Within DFT-HSE06, monoclinic NaSr2AcTe3Se (space group Pm, no. 6) is found to have a calculated band gap of 2.01 eV.
Al3PAsSb (space group C2221) (at 1.5 GPa) was studied in DFT-HSE06, where its calculated band gap equals 1.82 eV.
trigonal CdSnSe (space group P3m1, no. 156) was studied in HSEsol, where its calculated band gap equals 0.00 eV.
Within r2SCAN+rVV10, tetragonal TaAsO5 (space group P4/nmm, no. 129) is found to have a calculated band gap of 4.23 eV.
Within rVV10, monoclinic Mg3Zn2CdCl6 (space group C2/m, no. 12) (remark: doubtful: the cells may differ in a second way, such as a distortion that only some of them made, so their differences needn't come from the stated change) is found to have a calculated band gap of 0.72 eV.
Experimentally, Li3Sb (hexagonal, P63/mmc) has a band gap of 1.0 eV (n-type). orthorhombic Li3Sb (space group Immm, no. 71) was studied in DFT-PBEsol, where its calculated band gap equals 0.71 eV.
Within DFT-PBEsol, monoclinic Mg2ZnC3N6 (space group C2/m, no. 12) (remark: doubtful: it relaxed to a cell whose proportions differ from the given one's by over 8%) is found to have a calculated band gap of 2.86 eV.
rhombohedral CdGa4Bi4Te (space group R3m, no. 160) ((11-20) in-plane biaxial strain of -1.5%) was studied in DFT-r2SCAN, where its calculated band gap equals 0.00 eV.